* Ta(110) with 3.3 Br per nm² on its terrace, etch step *TaBr3 + *Br → TaBr4(g) (the Ta is an adatom, and takes Br from the terrace), 1.23 nm² cell: rev-vdW-DF2//r2SCAN+rVV10 (remark: not checked against measurements; the open-shell product is less sure) energy of reaction with the products at infinite separation 5.21 eV, E_des (from the most stable adsorbed form found) 4.97 eV
* otherwise H-covered Si(001)-2×1 with rebonded SB steps, reaction GeCl2(g) → GeCl2* (addition to dangling bonds; the Ge atom bridges the two sites) at two neighbouring rebonded atoms at a step's foot (bare Si and bare Si), 4.73 nm² cell: ωB97M-V//r2SCAN+rVV10 (remark: r2SCAN+rVV10 missed its lab check on barriers; no saddle was found; other bonds change too) barrier height referenced to the adsorbed state 0.66 eV
* Mo(110) (bare) versus SiOCH, represented by methylated amorphous SiO₂ with 2.8 Si–CH₃ and 1.4 OH per nm², initial uptake of Mo(C6H6)2 with no inhibitor, under 10 Pa of precursor: transition-state theory on rev-vdW-DF2//r2SCAN+rVV10 (no better than guessing on published processes) (remark: this method missed its lab check on sticking probabilities; first steps on ideal surfaces, not a film's selectivity; one patch of a glass that a learned potential made; the limits are for a further step that takes 1 s or no time; the slab may have a lower form; this approach missed its lab check on selectivity; uptake on Mo(110) may be too high; uptake on SiOCH may be too low) lower estimate of log10 of the relative uptake rate, Mo(110) vs. SiOCH, at T = 250 °C 12.0, lower estimate of log10 of the relative uptake rate, Mo(110) vs. SiOCH, at T = 350 °C 10.8, log10(uptake rate on Mo(110) / uptake rate on SiOCH) at 250 °C, upper limit 15.2, log10(uptake rate on Mo(110) / uptake rate on SiOCH) at 350 °C, upper limit 15.6
* zinc oxide (ZnO), nitrogen atom occupying an oxygen lattice site complexed with a zinc vacancy, charge +1, spin 1, about C1 symmetry, nucleus: Zn with 3 O at 1.92 to 1.94 Å and 1 N at 2.16 Å, 2.16 Å from the atom with the most spin: HSE06 (remark: the isotropic part lacks core polarization) principal component of A(⁶⁷Zn) with the smallest absolute value 13.0 MHz, principal component of A(⁶⁷Zn) with the second-largest absolute value 13.5 MHz, ⁶⁷Zn principal hyperfine coupling constant (largest in magnitude) 22.5 MHz
* zinc-blende Ge₀.₅Si₀.₅, magnesium atom occupying a germanium lattice site, ordered host, defect in charge state -2: PBEsol radial distance R of the 4 nearest Si atoms from Mg 2.48 angstrom, Mg–Si bond-stretching stiffness for each of the 4 Si atoms closest to Mg 6.5 eV/Å²
* near-interface Ge dangling bond with three Ge back-bonds at Al₂O₃/Ge(001), 0.6 Å into the Ge from interface 2, the lower (001) face of Ge against Al2O3, total charge +1, reaction: Ge-H + H on an anion → bare Ge + H2: HISS (remark: one path at one site in one model; the end was held apart, and is no minimum; not checked against measurements) ΔE of the final state (reference: dangling bond alone at q = 0, free H₂, one hole at the Ge VBM) 0.20 eV
* cubic Laves phase Al₂Y, monocrystalline with (001) top facet, current flow in the plane of that facet and normal to [110], zero surface specularity: r2SCAN + a Boltzmann size-effect model (remark: not checked against measurements; its bulk resistivity comes from a calculation that missed its lab check) resistivity of a 5 nm wide square wire at 295 K 60.2 μΩ·cm, resistivity of a 10 nm wide square wire at 295 K 44.8 μΩ·cm, resistivity of a 20 nm wide square wire at 295 K 36.4 μΩ·cm
* coherently strained Mo on Au(111), 3 ML: r2SCAN+rVV10 E_vac − EF 4.54 eV, shortest adlayer–Au(substrate) interatomic distance, first adlayer 2.82 angstrom, Bader atomic charge averaged over the first layer 0.30 e, absolute value of the Hirshfeld-projected spin moment per atom, top layer 0.00 μ_B, d-band center (εd) of the topmost layer relative to EF -0.14 eV
* amorphous Al₂O₃ surface with an OH density of 7.2 nm⁻², reaction O-H* + MoCl5 → O-MoCl4* + HCl at a full inhibitor layer of 1,2,4-triazole (bound by triazole + OH* → C2H2N3* + H2O; 2.7 per nm²), 1.11 nm² supercell: rev-vdW-DF2//r2SCAN+rVV10 (remark: not checked against measurements; one patch of a glass that a learned potential made; the slab has a lower form) ΔETS (vs. separated reactants) -0.23 eV, surface reaction barrier starting from the adsorbed state 1.29 eV, ΔETS, inhibited minus uninhibited surface, each at its best site 0.78 eV, ΔE_rxn (separated reactants → adsorbed products) -1.07 eV, ΔEr for non-interacting reactants going to non-interacting products -0.77 eV
* the aqueous cleavage of the Si-O bond of Si(OH)3-OSi(OH)3 (a cluster model of SiO2) by water (helped by H2SO4), 3 further explicit waters, etchant at 1 mol/L, its parts already together, an alternative to the lowest path found, associative path: LC-ωPBE-D3(BJ)/SMD//B3LYP-D4 (remark: this method missed its lab check) Gibbs free energy of activation ΔG‡ at 25 °C for the greatest climb from the reactants or any previously reached minimum 77.4 kJ mol⁻¹
* gas-phase dissociative ionization e⁻ + BMe(OMe) → BMe⁺ + OCH3 + 2 e⁻: CCSD(T)//ωB97X-D3(BJ) (remark: not checked against measurements) thermochemical threshold Eth(0 K) 13.46 eV
* dissociation of adsorbed HfCl₂ into adsorbed HfCl and Cl on the Hf/N-terminated HfN(100) surface: RPBE//rev-vdW-DF2 intrinsic activation energy of the surface step, from the adsorbed reactant 1.25 eV
* pristine RuAl (110) facet, surface Ru atom (bonded to 6 Al and 4 Ru, and to C of the adsorbate; 0.1 Å above the adsorbate-free surface's top heavy atom; one of 2 alike) beside reacted ZnMe2 (split into CH3Zn (on Ru) and CH3 (on Al and Ru)), adsorbed at an areal density of 1.00/nm²: PBEsol ΔSCF on r2SCAN+rVV10 geometries (remark: its lab check passed, but had no case like this; its calibration, in a metal, may not carry over; other products may be lower) Ru 3d5/2 core-level binding energy relative to EF (calibrated against one experimental peak) 278.78 eV
* gallium nitride (GaN), hydrogen interstitial defect complexed with a native nitrogen interstitial, charge +1, spin 1/2, about C1 symmetry, nucleus: Ga with 4 N at 1.89 to 1.97 Å, 2.74 Å from the atom with the most spin: HSE06 (remark: the isotropic part lacks core polarization) isotropic hf interaction constant a of ⁶⁹Ga 77.0 MHz, b(⁶⁹Ga) (axial hf term, A∥ = a + 2b) 15.9 MHz
* gaseous PH2F: PBE0-D3(BJ) central-atom-to-ligand P-H distance 1.425 angstrom, central-atom-to-ligand P-F distance 1.608 angstrom, intrinsic atomic orbital charge on the central P 0.57 e, QTAIM charge on the central P 1.85 e
* orthorhombic (Pca2_1) Hf₀.₅Zr₀.₅O₂(001) ferroelectric capacitor with Mo(110) electrodes at zero bias, 8 cation planes thick, ordered alloy, bcc Mo strained to fit the film, abrupt single-domain model, polarization counted from cubic fluorite, polarized from bottom to top, with one O vacancy between cation planes 1 and 2 from the bottom, on a site that is threefold in the bulk, one per 79 Å², neutral cell, planes counted from the interface that the polarization points away from: r2SCAN+rVV10 (remark: not checked against measurements) local cation–anion polar displacement normal to the interface at cation plane 2 0.27 angstrom, local cation–anion polar displacement normal to the interface at cation plane 3 0.29 angstrom, local cation–anion polar displacement normal to the interface at cation plane 4 0.30 angstrom, local cation–anion polar displacement normal to the interface at cation plane 5 0.30 angstrom, local cation–anion polar displacement normal to the interface at cation plane 6 0.30 angstrom, local cation–anion polar displacement normal to the interface at cation plane 7 0.30 angstrom
* reaction Ru(Me-amd)2(CO)2(g) + 2 [Al(CH3)2Cl]2(g) → RuAl2(s) + 2 Al(CH3)Cl2(g) + 2 CH3CHNCH3(g) + CH2NH(g) + HCN(g) + 2 CO(g) + 6 CH3(g), Me-amd: N,N'-dimethylacetamidinate: CCSD(T) with measured sublimation enthalpies and rev-vdW-DF2's formation energy of the solid enthalpy of reaction at 298 K 14.47 eV
* bare (110)-oriented tungsten surface, Cl atom (in ClSi; bonded to Si) of the adsorbed product of the step SiH2Cl2 → SiH2Cl* + Cl*, adsorbed at an areal density of 0.88/nm²: RPBE ΔSCF on r2SCAN+rVV10 geometries (remark: its lab check passed, but had no case like this; the product may have lower forms) Cl 2p3/2 core-level binding energy relative to EF (calibrated against one experimental peak) 199.44 eV
* GaAs(110), with one OH on each top Ga and one H on each top As, etch step *Ga + *AsH2 + HCl(g) → *Ga-Cl + AsH3(g) (HCl turning AsH2 into AsH3; once the site has reacted with 1 HCl), 1.35 nm² surface cell: r2SCAN+rVV10 (remark: the saddle covers only a later part of the step; the surface is metastable, as it has a lower form) net Bader charge on the reacting As atom at the saddle point 0.62 e, net Bader charge on the reacting Cl atom at the saddle point -0.71 e, net Bader charge on the reacting H atom at the saddle point 0.03 e
* wurtzite Al₀.₆₇Sc₀.₃₃N containing 25 at.% gallium relative to total cations, zero stress, one Al₂₀Sc₁₆Ga₁₂N₄₈ SQS supercell, coherent switching path through the planar layered-hexagonal structure: r2SCAN+rVV10 (remark: not checked against measurements) activation barrier for ferroelectric switching 136.3 meV per formula unit, energy offset of the reversed-polarization state from the starting state, without dopant migration 0.4 meV per formula unit
* gas-phase reaction GeH3(hmds) → GeH3 + hmds, hmds: bis(trimethylsilyl)amido: a collision-limit estimate on ωB97M-V//PBE0-D3(BJ) (remark: not checked against measurements) log₁₀ of the upper-bound high-pressure-limit rate coefficient in s⁻¹ at 200 °C -21.0, log₁₀ of the upper-bound high-pressure-limit rate coefficient in s⁻¹ at 300 °C -13.9, log₁₀ of the upper-bound high-pressure-limit rate coefficient in s⁻¹ at 400 °C -9.0
* isolated neutral Ar–Sr diatomic system, lowest-energy state found, zero impact parameter, as a function of c.m. collision energy: scalar-relativistic Hartree-Fock (remark: not checked against measurements) r_min at 1 eV 2.620 angstrom, r_min at 3 eV 2.208 angstrom, r_min at 10 eV 1.828 angstrom, r_min at 30 eV 1.481 angstrom, r_min at 100 eV 1.104 angstrom, r_min at 300 eV 0.814 angstrom
* wurtzite GaN containing 16.7 at.% scandium relative to total cations, zero stress, one Ga₄₀Sc₈N₄₈ SQS supercell, coherent switching path through the planar layered-hexagonal structure: r2SCAN+rVV10 transition-state volume per cation 22.75 Å³, c/a ratio in the transition-state geometry 1.364, calculated band-gap energy (at the transition state) 2.0 eV
* atomic F adsorbed on Si-terminated tetragonal MoSi2(112) precovered with 12.1 F per nm², 1.24 nm² cell: rev-vdW-DF2 (remark: the surface itself rearranges; the layer rearranges into a higher form than its reference, and a lower one may exist; may include a further rebuilding of the surface) smallest bond length between F of the adsorbate and Si of the surface 1.60 angstrom
* loss of H⁻ from ScH₂ on gas-phase electron attachment to leave neutral ScH: ωB97M-V//ωB97X-D3(BJ) (remark: not checked against measurements; a ground state's spin is unsure; spin-contaminated) thermochemical threshold Eth(0 K) 1.98 eV
* isolated neutral V–Lu diatomic system, lowest-energy state found, zero impact parameter, as a function of c.m. collision energy: scalar-relativistic MP2 (remark: not checked against measurements; less sure, as one determinant describes the pair poorly; far from CCSD(T), as second order isn't enough) r_min at 1 eV 1.685 angstrom, r_min at 3 eV 1.605 angstrom
* TDMAHf on a bare molybdenum (110) surface, molecularly adsorbed at 0.89 per nm²: r2SCAN+rVV10 (remark: this method missed its lab check) energy of adsorption, negative when adsorption is favorable -3.71 eV
* vanadium(III) chloride (VCl₃) [R3̄]: optB88-vdW//rev-vdW-DF2 (remark: not checked against measurements; has imaginary modes; open d shells are described poorly without a U) ΔfG at T = 200 °C, harmonic, referenced to V(s) + Cl₂(g) at p(Cl₂) = 1 bar -1.206 eV per atom, ΔfG at T = 300 °C, harmonic, referenced to V(s) + Cl₂(g) at p(Cl₂) = 1 bar -1.147 eV per atom, ΔfG at T = 400 °C, harmonic, referenced to V(s) + Cl₂(g) at p(Cl₂) = 1 bar -1.089 eV per atom
* t-Hf₀.₅Zr₀.₅O₂ (101) slab in vacuum (P42/nmc, 5 cation layers), 3.6 x 3.6 x 5.2 Å reference cell for hkl, interleaved Hf and Zr planes, top and bottom surfaces each with 1 HCl adsorbed per 45 Å² cell: r2SCAN+rVV10 (remark: not checked against measurements) interlayer separation Δz between cation planes 1 and 2 (plane 1 at the surface, two-face average) 2.939 angstrom, interlayer separation Δz between cation planes 2 and 3 (plane 1 at the surface, two-face average) 2.945 angstrom
* formation of CH₃* and adsorbed atomic carbon from CH₃C* on silicon-terminated PtSi(011) in the b < a < c cell setting: harmonic transition-state theory on rev-vdW-DF2 (remark: this method missed its lab check on barriers) 300 °C reverse rate constant per site at unit coverages, log10(k/s⁻¹) -7.1
* w-AgI with a 180° domain wall on (213̄0), array of kinks spaced 2.5 cells apart on an IDB*, wall moves as the kinks move: PBEsol (remark: not checked against measurements; a lower form on the path isn't counted) domain-wall energy 13 mJ/m², barrier to domain-wall propagation by one step, whole wall moving together 23.9 mJ/m²
* non-crystalline In–Ga–Zn oxide with [In]:[Ga]:[Zn] = 1:1:2, O atom (bonded to 2 In, 1 Ga and 1 Zn; 3.67 Å from the defect) at interstitial H (charge +1; as a hydroxyl; nearest metals Ga at 2.4 Å, Ga at 2.6 Å, In at 2.8 Å, Zn at 3.1 Å and In at 3.3 Å): r2SCAN (remark: not checked against measurements; a learned potential made the glass; without the cell's charged background, about 0.2 eV higher per unit of positive charge; with the core hole its sign may differ) ΔEB(O 1s, initial state) with respect to the pristine-film O average 0.46 eV, initial-state contribution to the O 1s binding energy shift, referenced to the same atom with no defect present 0.20 eV